Calculated properties

r2SCAN+rVV10 gives C10H8Cu3I3N2S (space group P-1, No. 2) a volume of 13.9 Å^3/atom.
r2SCAN+rVV10 predicts that C12H18S6 (space group R-3, No. 148) has an energy offset between the first and second valence bands of 0.00 eV.
r2SCAN predicts that ZrRhB4 (space group Pbam, No. 55) has an EFG Vzz (Zr) of -1.37 ×10²¹ V/m², a Zr-site field-gradient asymmetry parameter of 0.01, a Zr quadrupolar coupling magnitude of 5.83 MHz, a highest zero-field quadrupole resonance frequency of the Zr nuclei of 1.75 MHz, an EFG Vzz (Rh) of 2.61 ×10²¹ V/m² and a Rh-site field-gradient asymmetry parameter of 0.72.
HSE06 predicts that SrTaF6 (space group R-3m, No. 166) has a calculated band gap Eg of 2.30 eV.
r2SCAN+rVV10 shifted to the HSE06 gap predicts that C30H35N3O4 (space group P1, No. 1) has a n at 589 nm along the indicatrix axis 35° from the crystallographic c axis of 1.65, an index of refraction at 589 nm along a principal axis tilted 41° from b of 1.74 and a refractive index at 589 nm in a direction 25° from the a axis of 1.89.
r2SCAN+rVV10 predicts that C11H18N6 (space group P-1) has a ⟨q_Bader⟩(C) of 0.61 e, a ⟨q_Bader⟩(H) of 0.04 e and a ⟨q_Bader⟩(N) of -1.23 e.
r2SCAN+U predicts that NbVF6 (space group P-1, No. 2) has an EFG Vzz (Nb) of 12.0 ×10²¹ V/m², a Nb-site field-gradient asymmetry parameter of 0.59, a Nb quadrupolar coupling magnitude of 92.6 MHz, a highest zero-field quadrupole resonance frequency of the Nb nuclei of 15.0 MHz, an EFG Vzz (V) of -1.22 ×10²¹ V/m² and a V-site field-gradient asymmetry parameter of 0.48.
r2SCAN predicts that Sn-119 Moessbauer spectrometry of Sc3Cu4Sn2Si2 (space group Immm, No. 71) has a Sn IS vs. CaSnO3 or SnO2 of 1.79 mm/s, a QS(Sn) of -0.89 mm/s, an EFG Vzz (Sn) of 10.2 ×10²¹ V/m² and a Sn-site field-gradient asymmetry parameter of 0.56.
r2SCAN+rVV10 gives Hg4Te3S (space group R3m, No. 160) a nearest-neighbour Hg–S distance of 2.55 Å and a nearest-neighbour Hg–Te distance of 2.80 Å.
r2SCAN gives Cs2RbCd2F7 (space group I4/mmm, No. 139) a m*_DOS (electrons) of 0.50 m₀, a Nc at 300 K of 8.7e+18 cm^-3, an energy separation to the next conduction band of 1.15 eV, a mh* of 2.1 m₀, a valence band DOS mass of 9.4 m₀ and a VB effective density of states at 300 K of 7.3e+20 cm^-3.
r2SCAN predicts that MoIr2Pt (space group Ama2, No. 40) has an E_f of -0.27 eV/atom.
r2SCAN gives YAu2GaAl (space group P4/nmm, No. 129) a volume of 19.5 Å^3/atom.
r2SCAN+rVV10 predicts that Ba3Mg2P4 (space group C2/m) has a P–P nearest-neighbor distance of 2.26 Å, a nearest-neighbour Mg–P distance of 2.57 Å and a nearest-neighbour Ba–P distance of 3.20 Å.
r2SCAN predicts that TiNb5 (space group Cmmm) has an interband contribution to ε2 at 0.5 eV of 116, an interband contribution to ε2 at 0.75 eV of 51, an interband contribution to ε2 at 1 eV of 26, an interband contribution to ε2 at 1.25 eV of 20, an interband contribution to ε2 at 1.5 eV of 17 and an interband contribution to ε2 at 2 eV of 15.
r2SCAN gives Nb2Co5ZnB2 (space group P4/mbm, No. 127) a Bader volume averaged over Nb sites of 12.7 Å^3, a Bader volume averaged over Co sites of 11.3 Å^3, a Bader volume averaged over Zn sites of 11.8 Å^3 and a Bader volume averaged over B sites of 7.8 Å^3.
r2SCAN gives ZrCu7Al5 (space group Imm2, No. 44) an interband contribution to ε2 at 3 eV of 15 and an interband contribution to ε2 at 5 eV of 8.6.
r2SCAN gives NbNi2B2 (space group Cmc21, No. 36) a C11 of 409 GPa, a C12 of 206 GPa, a C13 of 219 GPa, a C22 of 455 GPa, a C23 of 175 GPa and a C33 of 455 GPa.
r2SCAN predicts that Sc2ZrIr2 (space group P-3m1, No. 164) has an interband contribution to ε2 at 3 eV of 12 and an interband contribution to ε2 at 5 eV of 13.
r2SCAN predicts that Y2Ni4Ga3 (space group Cmce) has an EFG Vzz (Y) of 4.11 ×10²¹ V/m² and an Y-site field-gradient asymmetry parameter of 0.38.
r2SCAN predicts that ScNi3 (space group Pm-3m, No. 221) has an interband contribution to ε2 at 3 eV of 18 and an interband contribution to ε2 at 5 eV of 8.4.
r2SCAN predicts that Sr5Ca2Sn3N2 (space group Cmmm) has a per-atom electron population of the occupied Sn(5s) states of 1.7, an occupied Sn 5s band center relative to the Fermi level of -6.87 eV, a per-atom electron population of the occupied Sn(5p) states of 3.8, an occupied Sn 5p band center relative to the Fermi level of -1.49 eV, a per-atom electron population of the occupied N(2p) states of 4.9 and an occupied N 2p band center relative to the Fermi level of -1.72 eV.
GW (G0W0@r2SCAN) gives double perovskite Ba2YSbO6 a calculated smallest direct band-gap energy Eg,dir of 6.34 eV, a Z_VBM of 0.77, a quasiparticle renormalization factor Z at the CBM of 0.83, a calculated band gap with SOC of 6.34 eV and a calculated SOC-corrected minimum direct gap of 6.34 eV.
r2SCAN+rVV10 predicts that Na2AuInI6 (space group R3) has an EFG Vzz (In) of 1.40 ×10²¹ V/m², an In-site field-gradient asymmetry parameter of 0.00, an In quadrupolar coupling magnitude of 26.2 MHz and a highest zero-field quadrupole resonance frequency of the In nuclei of 4.36 MHz.
GW (G0W0@r2SCAN) gives 51R-SiC a calculated smallest direct band-gap energy Eg,dir of 4.54 eV, a Z_VBM of 0.80 and a quasiparticle renormalization factor Z at the CBM of 0.83. In experiments on SiC (3C, F-43m), the smallest direct gap is 6.0 eV (298 K).
r2SCAN+rVV10 gives GeBrCl (space group P-1, No. 2) a m*_DOS (electrons) of 2.6 m₀, a Nc at 300 K of 1.1e+20 cm^-3, an energy separation to the next conduction band of 0.49 eV, a mh* of 1.2 m₀, a valence band DOS mass of 2.3 m₀ and a VB effective density of states at 300 K of 8.5e+19 cm^-3.
r2SCAN+rVV10 predicts that Rb2IrN2 (space group P-3m1, No. 164) has a N–N nearest-neighbor distance of 1.22 Å, a nearest-neighbour Ir–N distance of 1.85 Å and a nearest-neighbour Rb–N distance of 3.10 Å.
r2SCAN+rVV10 gives Na2AgSb (space group Cmcm) an energy above hull (E_hull) of 0.0 meV/atom, an E_coh of 2.48 eV/atom, a crystallographic density Dx of 4.46 g/cm^3 and an E_form (SOC) of -0.419 eV/atom.
r2SCAN predicts that LaTa2Al4 (space group I4/mmm, No. 139) has a DOS(EF) (with SOC) of 0.64 per eV per atom and an E_coh (SOC) of 5.10 eV/atom.
r2SCAN gives PaPd6In (space group P4/mmm) a plasma frequency ωp of 2.14 eV, a Fermi velocity vF (rms) of 4.57 ×10⁵ m/s, a figure of merit ρ0λ of 51.2 ×10⁻¹⁶ Ω m², a minimum unscreened plasma frequency of 1.48 eV, a plasma frequency along the direction where it is highest of 2.40 eV and a ρλ product along the best axis of 41.3 ×10⁻¹⁶ Ω m².
r2SCAN predicts that MgHf6In (space group P4/mmm, No. 123) has a ⟨q_Bader⟩(Mg) of 1.48 e, a ⟨q_Bader⟩(Hf) of -0.03 e and a ⟨q_Bader⟩(In) of -1.29 e.
r2SCAN predicts that RhZn3 (space group Pm-3m, No. 221) has a dip position in the reflection spectrum of 490 nm and a reflectance at the dip of 29 %.
r2SCAN+U predicts that LaTi(PO4)2 (space group C2, No. 5) has a ratio of bulk modulus to shear modulus of 1.84, a longitudinal sound velocity vL of 6.10 km/s, a transverse elastic wave velocity vt of 3.42 km/s, a vm of 3.81 km/s, a characteristic Debye temperature Θ of 484 K and a minimum lattice contribution to the thermal conductivity of 1.3 W/m-K.